Formula; Space group; Theory; Remark; Highest-frequency Γ mode without LO–TO splitting [cm-1]
Cs2PdH2; Pnnm; PET-OMat-S+D3(BJ) (machine-learned potential); without LO-TO splitting; 1709
Y5LaAs6; C2/m, monoclinic; PBEsol; without LO-TO splitting; 203
AlYC; Cmcm, orthorhombic; PBEsol; without LO-TO splitting; 608
Ni8Fe3; C2/m, monoclinic; PBEsol; without LO-TO splitting; 285
ZnBeS2; Pna21, orthorhombic; PET-OMAD-S (machine-learned potential); without LO-TO splitting; 575
Au4Ba3; Immm, orthorhombic; PBEsol; without LO-TO splitting; 118
PtV11; Immm, orthorhombic; MEAM (force field); without LO-TO splitting; 261
SnInCu2Pd2; I4mm, tetragonal; PBEsol; without LO-TO splitting; 207